{"formula": "defect chalcopyrite Ga2S4Zn", "xc": "GLLB-SC", "hole effective mass mh* harmonically averaged over directions [m_e]": 0.505}
{"formula": "cubic O2Ti", "sg": "Fm-3m, cubic", "case": "at the lattice parameters of ZrO2", "xc": "MS2", "hole effective mass mh* harmonically averaged over directions [m_e]": 0.578, "experiment": "unstrained O2Ti (anatase, I41/amd): hole mass 0.8 m_e (298 K)"}
{"formula": "Al2PAs", "sg": "P3m1", "case": "-1.5% biaxial strain in the (11-20) plane", "xc": "PBE+D3", "hole effective mass mh* harmonically averaged over directions [m_e]": 0.361, "E_strain [meV/atom]": 4.919, "⟨σ∥⟩ (tension positive) [GPa]": -2.412}
{"formula": "Lu2YSc3O9", "sg": "P3m1", "case": "+3% biaxial strain in the (0001) plane", "xc": "AM05", "hole effective mass mh* harmonically averaged over directions [m_e]": 0.945}